Simulation summary

We ran GGA-PBEsol on AgSbS (Pmn21) (on the lattice of CuSbS) and found that its mean distance to the nearest neighbour is 2.402 Å and its mean distance from the Ag site to its 6 nearest neighbours is 2.549 Å.
When tetragonal Al₅Rh₃Pt₂ (P4/mmm) is calculated with GGA-PBEsol, the lowest optical phonon at the zone centre (negative if imaginary) is 59.78 cm⁻¹.
When orthorhombic SnZnCu₂Se₂S₂ (Pmn2₁) is calculated with LAK (remark: doubtful: it includes the strain energy of another functional's geometry), the energy of mixing from Cu2ZnSnS4 and Cu2ZnSnSe4 in the Pmn21 structure is 9.726 meV/atom.
When orthorhombic Rb₄HICl₂ (Cmmm) is calculated with MACE-MPA-0 (machine-learned potential), the elastic Debye temperature is 155.4 K.
When TiNbWAl (P4mm) (at 7.5 GPa) is calculated with GGA-PBEsol, the computed band gap is 0.0 eV.
We ran OFR2 on Sn3Ge2Si3 (P3m1) (at 2 GPa) and found that its volume is 25 Å³/atom.
We ran rev-vdW-DF2 on cubic inverse perovskite Sr₃GeO and found that its formation energy is -1.5 eV/atom.
We ran r2SCAN-L on tetragonal ScSbSe (I4/mmm) and found that its formation energy is -1.1 eV/atom.
When rhombohedral cadmium carbodiimide (R3̄m) is calculated with HSE06+BSE, the binding energy of the lowest direct exciton is 0.407 eV and the refractive index at 589 nm with excitons is 2.132.
When scheelite-type BaWO4 (I41/a) (at 3 GPa) is calculated with optPBE-vdW, the volume is 17 Å³/atom.
We ran HSE on tetragonal ZnYSr (I4/mmm) and found that its computed band gap is 0.0 eV.
We ran GGA-PBEsol on ScBiO3 (Cc) (+3% biaxial strain in the (100) plane, other dimensions held) (remark: doubtful) and found that its energy relative to the unstrained cell is 15.82 meV/atom.